- SiHMe3 adsorbed on Si(111), with one H on each top Si atom, non-dissociative adsorption, θ = 0.87 nm⁻²: rev-vdW-DF2//r²SCAN+rVV10 (remark: not checked against measurements) adsorption energy (negative if bound) -0.27 eV
- SiMe3(NHSiMe3) adsorbed on α-quartz SiO2(0001) with 9.7 geminal silanols per nm², non-dissociative adsorption, θ = 0.70 nm⁻²: rev-vdW-DF2//r²SCAN+rVV10 (remark: the same calculation in r2SCAN+rVV10 missed its lab check) adsorption energy (negative if bound) -0.67 eV
- Ru(C6H6)(chd) adsorbed on Ru(0001) precovered with 7.5 NH per nm², 1.59 nm² cell, chd: 1,3-cyclohexadiene: optB88-vdW//rev-vdW-DF2 (remark: the same calculation in rev-vdW-DF2 missed its lab check on clean surfaces) adsorption energy E_ads (negative = bound) -1.04 eV
- PMe3 adsorbed on hydroxylated α-Al2O3(0001), with 15.3 bridging OH per nm², non-dissociative adsorption, θ = 0.73 nm⁻²: HSE06-D3//r²SCAN+rVV10 (remark: not checked against measurements) adsorption energy (negative if bound) -0.73 eV
- H2S(ads) on a-HfO2, OH site density 6.7 /nm², non-dissociative adsorption, θ = 0.84 nm⁻²: RPA@PBEsol//r²SCAN+rVV10 (remark: not checked against measurements; one small patch, and a learned potential made the glass) adsorption energy (negative if bound) -0.49 eV
- MoO2F adsorbed on Mo(110) precovered with 7.1 C per nm², 1.12 nm² cell: RPBE//rev-vdW-DF2 (remark: the same calculation in rev-vdW-DF2 missed its lab check on clean surfaces; the surface itself rearranges; the layer has a lower arrangement that the search missed; the search may have missed a lower arrangement of the layer; may include a further rebuilding of the surface) adsorption energy E_ads (negative = bound) -4.63 eV, coverage-induced change in adsorption energy from the clean surface (positive if weaker) -0.81 eV